Simulation summary

Task: estimate the HISS result for Sn on Hf's site next to a vacancy of O in monoclinic HfO2 (space group P21/c) (on the O site with 3 Hf neighbours at a mean 2.08 Å, net spin 1 μB at charge +1 and 0 μB at charge 0) (remark: one charge is never the lowest (negative U); such values missed their lab check).
Answer: emission linewidth at 0 K for electron capture by the +1 charge state 0.50 eV

Q: What does DD-r2SCAN give for a complex of silicon-site phosphorus and hydrogen in an interstitial position in beta-trisilicon tetranitride (total magnetization (μB): 0 for q = +2, 1 for q = +1, metastable minimum for q = +1) (remark: one charge is never the lowest (negative U); the pair isn't bound at some charges; such values missed their lab check)?
A: The emission linewidth at 0 K for electron capture by the +2 charge state is 0.45 eV and the PL FWHM (0 K, hole capture, initial charge +1) is 0.85 eV.

Task: estimate the DD-r2SCAN result for a complex of substitutional tin and hydrogen in an interstitial position in c-elemental silicon (total magnetic moment 1 μB for q = 0 and 0 μB for q = -1) (remark: one charge is never the lowest (negative U); such values missed their lab check).
Answer: emission linewidth at 0 K for electron capture by the 0 charge state 0.11 eV and PL FWHM (0 K, hole capture, initial charge -1) 0.10 eV

Q: What does HISS give for titanium in an interstitial position in wurtzite gallium mononitride (total magnetic moment 0 μB for q = +4 and 1 μB for q = +3) (remark: an unsure charge correction; such values missed their lab check)?
A: The emission linewidth at 0 K for electron capture by the +4 charge state is 0.50 eV.

Task: estimate the DD-r2SCAN result for silicon-site nickel in 4H-carborundum (space group No. 186) (Si(h) site, total magnetization 2 μ_B (q = 0) and 3 μ_B (q = -1)) (remark: such values missed their lab check).
Answer: emission linewidth at 0 K for electron capture by the 0 charge state 0.36 eV and PL FWHM (0 K, hole capture, initial charge -1) 0.34 eV